compound	space group	theory	distance to the next valence band [eV]
Ba2ZnB6O12	P-1	r2SCAN meta-GGA	0.14
InRb3S3	C2/m	r²SCAN+rVV10	0.01